Computed values

| crystal | case | theory | remark | lower limit of the common logarithm of the Ru(0001)-to-HfO$_2$ uptake-rate ratio at 150 °C | lower limit of the common logarithm of the Ru(0001)-to-HfO$_2$ uptake-rate ratio at 250 °C | upper end of the range of log10(rate on Ru(0001) / rate on HfO$_2$) for uptake at 150 °C | upper end of the range of log10(rate on Ru(0001) / rate on HfO$_2$) for uptake at 250 °C |
|---|---|---|---|---|---|---|---|
| bare ruthenium(0001) versus amorphous HfO$_2$, OH coverage 6.7 nm⁻² | initial uptake of tetrakis(dimethylamido)hafnium after the inhibitor (dimethylamino)trimethylsilane (100 Pa; a full layer wherever it stays), under 10 Pa of precursor | transition-state theory on r²SCAN+rVV10 (no better than guessing on published processes) | this method missed its lab check on sticking probabilities; first steps on ideal surfaces, not a film's selectivity; one patch of a glass that a learned potential made; the limits are for a further step that takes 1 s or no time; this approach missed its lab check on selectivity; uptake on HfO2 is rough; uptake on Ru(0001) may be too high | -7.5 | -5.9 | 5.4 | 4.7 |